Calculated properties

Within HSE06, hexagonal β-CuCNS is found to have a unit-cell edge length a of 3.892 Å and a length of lattice vector c of 10.95 Å. In the lab, it shows a = 3.856, c = 10.97 Å (β, 2H, single crystal, X-ray diffraction).

RuCo in P3m1 was studied in r2SCAN, where its unit-cell edge length a equals 2.635 Å and its length of lattice vector c equals 20.52 Å.

Within r2SCAN+D3(BJ), 4H-tin disulfide is found to have a unit-cell edge length a of 3.660 Å and a length of lattice vector c of 11.91 Å. Experimentally, SnS2 (P63mc) has a = 3.65, c = 11.8 Å (berndtite-4H).

rhombohedral CuInS2 (copper indium sulfide) in No. 160 was studied in r2SCAN, where its unit-cell edge length a equals 3.919 Å and its length of lattice vector c equals 19.17 Å.